Computed values

| Compound | Space group | Case | Theory | Remark | Result |
|---|---|---|---|---|---|
| amorphous InGaO_x (In/Ga = 1/1) | - | Ga atom (with a share of the trapped electrons; neighbours O at 1.86, 1.88 and 1.89 Å; nearest metal Ga at 2.45 Å; 1.58 Å from the defect) at an O vacancy (charge 0; the missing O was bonded to 1 In and 2 Ga; nearest metals Ga at 1.4 Å, Ga at 1.6 Å, In at 2.6 Å, In at 3.8 Å and In at 3.9 Å) | r²SCAN ΔSCF | not checked against measurements; a learned potential made the glass | core-level Ga 2p binding-energy shift (relative to its element's mean in the defect-free film) -0.45 eV |
| a-InGaZnO4 (cooling rate 270 K/ps) | - | Ga atom (neighbours O at 1.82, 1.85 and 1.88 Å; H at 1.57 Å; nearest metal Ga at 2.98 Å; 1.57 Å from the defect) at interstitial H (charge -1; as H on metal; nearest metals Ga at 1.6 Å, Ga at 2.3 Å, In at 2.5 Å, Ga at 3.0 Å and Ga at 3.2 Å) | r²SCAN ΔSCF | not checked against measurements; a learned potential made the glass; usually not the lowest form at this charge; without the cell's charged background, about 0.2 eV higher per unit of positive charge | core-level Ga 2p binding-energy shift (relative to its element's mean in the defect-free film) -0.12 eV |
| amorphous GaZnO_x (Ga/Zn = 2/1) | - | Ga atom (with a share of the trapped electrons; neighbours O at 1.85, 1.88 and 1.93 Å; nearest metal Ga at 2.64 Å; 1.61 Å from the defect) at an O vacancy (charge 0; the missing O was bonded to 3 Ga; nearest metals Ga at 1.4 Å, Ga at 1.6 Å, Ga at 2.3 Å, Zn at 3.2 Å and Ga at 3.3 Å) | LAK ΔSCF on r²SCAN geometries | not checked against measurements; a learned potential made the glass | core-level Ga 2p binding-energy shift (relative to its element's mean in the defect-free film) -0.63 eV |
| amorphous SiO2 film on a β-Ga2O3(010) substrate | - | Ga atom (bonded to 4 O at 1.83 to 1.85 Å; 5.4 Å into the β-Ga2O3 from the interface) in a stack | PBEsol ΔSCF on HSE06 geometries | atoms' shifts narrowly missed their lab check; one small model of the interface | core-level Ga 2p binding-energy shift (relative to the mean line inside the β-Ga2O3) 0.04 eV; initial-state part of the Ga 2p shift (relative to the mean line inside the β-Ga2O3) 0.04 eV; final-state (screening) part of the Ga 2p shift (relative to the mean line inside the β-Ga2O3) 0.00 eV |
| amorphous In-Ga-Zn oxide (In:Ga:Zn = 1:1:2) | - | Ga atom (neighbours O at 1.85, 1.88, 1.95, 1.96 and 2.01 Å; nearest metal Zn at 2.80 Å), defect-free, quenched sample 1 | r²SCAN ΔSCF | not checked against measurements; a learned potential made the glass | core-level Ga 2p binding-energy shift (relative to its element's mean in the defect-free film) -0.20 eV |
| wurtzite gallium mononitride | - | gallium interstitial, charge +3, atom: Ga with 6 N at 1.95 to 2.49 Å and 6 Ga at 2.41 to 2.58 Å, part of the defect | r²SCAN ΔSCF | such values missed their lab check, which had only other elements | core-level Ga 2p binding-energy shift (relative to the perfect crystal) 2.83 eV; initial-state part of the Ga 2p shift (relative to the perfect crystal) 3.13 eV; final-state (screening) part of the Ga 2p shift (relative to the perfect crystal) -0.30 eV |
| amorphous In-Ga-Zn oxide (In:Ga:Zn = 2:2:1) | - | Ga atom (with a share of the trapped electrons; neighbours O at 1.87, 1.89 and 1.90 Å; nearest metal In at 2.57 Å; 3.64 Å from the defect) at interstitial H (charge -1; as a hydroxyl; nearest metals Ga at 2.3 Å, In at 2.7 Å, Ga at 2.9 Å, In at 2.9 Å and Ga at 2.9 Å) | r²SCAN ΔSCF | not checked against measurements; a learned potential made the glass; metals trap two of the electrons, and in HSE06 such forms are almost never as stable as charge +1; without the cell's charged background, about 0.2 eV higher per unit of positive charge | core-level Ga 2p binding-energy shift (relative to its element's mean in the defect-free film) -0.65 eV |
| In-Ga-Zn oxide (amorphous, 2:1:1 metal atomic ratio) | - | Ga atom (neighbours O at 1.82, 1.85 and 1.88 Å; H at 1.69 Å; nearest metal In at 2.98 Å; 1.69 Å from the defect) at an O vacancy holding one H (charge -1; as H on metal; the missing O was bonded to 1 In and 2 Ga; nearest metals Ga at 1.8 Å, In at 2.1 Å, Ga at 2.7 Å, In at 3.2 Å and Zn at 3.3 Å) | HSE06 ΔSCF on r²SCAN geometries | not checked against measurements; a learned potential made the glass; it may ionize in a larger cell; metals trap two of the electrons, and in HSE06 such forms are almost never as stable as charge +1; includes a lasting rearrangement of the glass; without the cell's charged background, about 0.2 eV higher per unit of positive charge | core-level Ga 2p binding-energy shift (relative to its element's mean in the defect-free film) 0.31 eV |
| amorphous InGaO_x (In/Ga = 3/1) | - | Ga atom (with a share of the trapped electrons; neighbours O at 1.91, 1.94 and 2.02 Å; nearest metal In at 2.91 Å; 1.58 Å from the defect) at an O vacancy (charge 0; the missing O was bonded to 2 In and 1 Ga; nearest metals Ga at 1.6 Å, In at 2.2 Å, In at 2.6 Å, Ga at 3.0 Å and In at 3.6 Å) | HSE06 ΔSCF on r²SCAN geometries | not checked against measurements; a learned potential made the glass | core-level Ga 2p binding-energy shift (relative to its element's mean in the defect-free film) -0.41 eV |
| amorphous In-Ga oxide (In:Ga = 1:5) | - | Ga atom (neighbours O at 1.91, 1.92, 2.02, 2.09 and 2.25 Å; H at 1.66 Å; nearest metal Ga at 3.02 Å; 1.66 Å from the defect) at interstitial H (charge -1; as H on metal; nearest metals Ga at 1.7 Å, In at 2.3 Å, Ga at 2.5 Å, In at 2.8 Å and In at 3.1 Å) | HSE06 ΔSCF on r²SCAN geometries | not checked against measurements; a learned potential made the glass; usually not the lowest form at this charge; without the cell's charged background, about 0.2 eV higher per unit of positive charge | core-level Ga 2p binding-energy shift (relative to its element's mean in the defect-free film) -0.60 eV |
| amorphous In-Ga-Zn oxide (In:Ga:Zn = 3:1:1) | - | Ga atom (neighbours O at 1.82, 1.83, 1.86 and 1.94 Å; nearest metal In at 2.91 Å; 2.67 Å from the defect) at interstitial H (charge +1; as a hydroxyl; nearest metals Zn at 2.4 Å, In at 2.6 Å, Ga at 2.7 Å, In at 3.1 Å and In at 3.1 Å) | LAK ΔSCF on r²SCAN geometries | not checked against measurements; a learned potential made the glass; without the cell's charged background, about 0.2 eV higher per unit of positive charge | core-level Ga 2p binding-energy shift (relative to its element's mean in the defect-free film) 0.27 eV |
| In-Ga-Zn oxide (amorphous, 1:3:6 metal atomic ratio) | - | Ga atom (neighbours O at 1.81, 1.84, 1.86 and 1.86 Å; nearest metal Zn at 2.89 Å), defect-free, melt-quenched sample 1 | LAK ΔSCF on r²SCAN geometries | not checked against measurements; a learned potential made the glass | core-level Ga 2p binding-energy shift (relative to its element's mean in the defect-free film) -0.36 eV |
| In-Ga-Zn oxide (amorphous, 3:1:2 metal atomic ratio) | - | Ga atom (neighbours O at 1.87, 1.88, 1.91 and 2.08 Å; H at 1.77 Å; nearest metal In at 3.11 Å; 1.77 Å from the defect) at interstitial H (charge -1; as H on metal; nearest metals Ga at 1.8 Å, In at 1.8 Å, Zn at 2.9 Å, In at 3.0 Å and In at 3.3 Å) | r²SCAN ΔSCF | not checked against measurements; a learned potential made the glass; usually not the lowest form at this charge; without the cell's charged background, about 0.2 eV higher per unit of positive charge | core-level Ga 2p binding-energy shift (relative to its element's mean in the defect-free film) 0.20 eV |
| SiO2/GaN structure with polar interfaces | - | Ga atom (bonded to 3 N at 1.97 to 2.12 Å and 1 Ga at 2.63 Å; 1.8 Å from the defect's centre; 6.2 Å into the GaN from the interface at the Ga face (0001) of GaN) at an N vacancy (charge -1; 5.9 Å into the GaN from the interface at the N face (000-1) of GaN) in a stack | HSE06 ΔSCF | atoms' shifts narrowly missed their lab check; one small model of the interface | core-level Ga 2p binding-energy shift (relative to the mean line inside the GaN without the defect) -0.75 eV |
| amorphous GaZnO_x (Ga/Zn = 1/1) | - | Ga atom (with a share of the trapped electrons; neighbours O at 1.85, 1.87 and 1.93 Å; nearest metal Ga at 2.38 Å; 4.27 Å from the defect) at interstitial H (charge -1; as a hydroxyl; nearest metals Ga at 2.2 Å, Ga at 2.4 Å, Zn at 2.4 Å, Zn at 2.6 Å and Zn at 2.7 Å) | r²SCAN ΔSCF | not checked against measurements; a learned potential made the glass; metals trap two of the electrons, and in HSE06 such forms are almost never as stable as charge +1; includes a lasting rearrangement of the glass; without the cell's charged background, about 0.2 eV higher per unit of positive charge | core-level Ga 2p binding-energy shift (relative to its element's mean in the defect-free film) -0.31 eV |
| amorphous In-Ga-Zn oxide (In:Ga:Zn = 4:1:1) | - | Ga atom (with a share of the trapped electrons; neighbours O at 1.85, 1.87 and 1.90 Å; nearest metal In at 2.79 Å; 1.66 Å from the defect) at an O vacancy holding one H (charge -1; as H on metal; the missing O was bonded to 4 In; nearest metals Ga at 1.7 Å, In at 1.7 Å, In at 1.8 Å, In at 3.2 Å and Zn at 3.6 Å) | LAK ΔSCF on r²SCAN geometries | not checked against measurements; a learned potential made the glass; it may ionize in a larger cell; metals trap two of the electrons, and in HSE06 such forms are almost never as stable as charge +1; without the cell's charged background, about 0.2 eV higher per unit of positive charge | core-level Ga 2p binding-energy shift (relative to its element's mean in the defect-free film) -0.69 eV |
| monoclinic gallia | - | defect pair of a substitutional carbon impurity at the oxygen site and a substitutional carbon impurity at the oxygen site, charge +2, on the O site with 3 Ga at 1.84 to 1.94 Å, atom: Ga with 3 O at 1.80 to 1.85 Å and 1 C at 2.01 Å, 2.0 Å from the defect | PBEsol ΔSCF on r²SCAN geometries | such values missed their lab check, which had only other elements | core-level Ga 2p binding-energy shift (relative to the same site in the perfect crystal) 0.95 eV; core-level Ga 2p binding-energy shift (relative to the mean over Ga's sites in the perfect crystal) 1.02 eV |
| CuAu-type InGaAs2 | - | arsenic–gallium divacancy, In and Ga in alternate (001) planes (the real alloy is mostly random), charge -2, atom: Ga with 3 As at 2.41 Å, 3.0 Å from the defect | r²SCAN ΔSCF | such values missed their lab check, which had only other elements; one k-point can split like atoms by about 0.3 eV | core-level Ga 2p binding-energy shift (relative to the perfect crystal) 0.03 eV; initial-state part of the Ga 2p shift (relative to the perfect crystal) 0.19 eV; final-state (screening) part of the Ga 2p shift (relative to the perfect crystal) -0.16 eV |
| zinc-blende gallium monoarsenide | F-43m | arsenic interstitial, charge -1, atom: Ga with 4 As at 2.34 to 2.49 Å, 2.3 Å from the defect | HSE06 ΔSCF on r²SCAN geometries | such values missed their lab check, which had only other elements; one k-point can split like atoms by about 0.3 eV | core-level Ga 2p binding-energy shift (relative to the perfect crystal) -0.59 eV |
| In-Ga-Zn oxide (amorphous, 1:4:1 metal atomic ratio) | - | Ga atom (neighbours O at 1.81, 1.83, 1.83 and 1.87 Å; nearest metal Ga at 2.89 Å), defect-free, melt-quenched sample 1 | LAK ΔSCF on r²SCAN geometries | not checked against measurements; a learned potential made the glass | core-level Ga 2p binding-energy shift (relative to its element's mean in the defect-free film) -0.06 eV |
| In-Ga-Zn oxide (amorphous, 1:3:2 metal atomic ratio) | - | Ga atom (with a share of the trapped electrons; neighbours O at 1.84, 1.85 and 1.87 Å; nearest metal In at 2.70 Å; 1.59 Å from the defect) at an O vacancy (charge 0; the missing O was bonded to 2 In and 1 Ga; nearest metals Ga at 1.6 Å, In at 1.7 Å, In at 2.2 Å, Zn at 2.7 Å and Ga at 2.7 Å) | r²SCAN ΔSCF | not checked against measurements; a learned potential made the glass | core-level Ga 2p binding-energy shift (relative to its element's mean in the defect-free film) -0.58 eV |
| amorphous HfO2 on amorphous InGaZn4O7 | - | Ga atom (bonded to 4 O at 1.82 to 1.92 Å; 7.0 Å into the amorphous InGaZn4O7 from the interface) in a stack | r²SCAN ΔSCF on HSE06 geometries | atoms' shifts narrowly missed their lab check; one small model of the interface | core-level Ga 2p binding-energy shift (relative to the mean line inside the amorphous InGaZn4O7) -0.06 eV |
| In-Ga-Zn oxide (amorphous, 4:2:3 metal atomic ratio) | - | Ga atom (neighbours O at 1.84, 1.86 and 1.89 Å; H at 1.52 Å; nearest metal In at 3.05 Å; 1.52 Å from the defect) at an O vacancy holding one H (charge -1; as H on metal; the missing O was bonded to 2 In and 2 Ga; nearest metals In at 1.5 Å, Zn at 1.7 Å, In at 2.3 Å, Ga at 2.8 Å and Ga at 3.7 Å) | HSE06 ΔSCF on r²SCAN geometries | not checked against measurements; a learned potential made the glass; metals trap two of the electrons, and in HSE06 such forms are almost never as stable as charge +1; without the cell's charged background, about 0.2 eV higher per unit of positive charge | core-level Ga 2p binding-energy shift (relative to its element's mean in the defect-free film) -0.10 eV |
| amorphous In-Ga-Zn oxide (In:Ga:Zn = 1:2:1) | - | Ga atom (neighbours O at 1.81, 1.86 and 1.92 Å; H at 1.55 Å; nearest metal Zn at 2.99 Å; 1.55 Å from the defect) at an O vacancy holding one H (charge -1; as H on metal; the missing O was bonded to 3 In and 1 Ga; nearest metals Ga at 2.3 Å, In at 2.3 Å, In at 2.4 Å, In at 2.5 Å and Zn at 3.1 Å) | HSE06 ΔSCF on r²SCAN geometries | not checked against measurements; a learned potential made the glass; it may ionize in a larger cell; metals trap two of the electrons, and in HSE06 such forms are almost never as stable as charge +1; includes a lasting rearrangement of the glass; without the cell's charged background, about 0.2 eV higher per unit of positive charge | core-level Ga 2p binding-energy shift (relative to its element's mean in the defect-free film) -0.13 eV |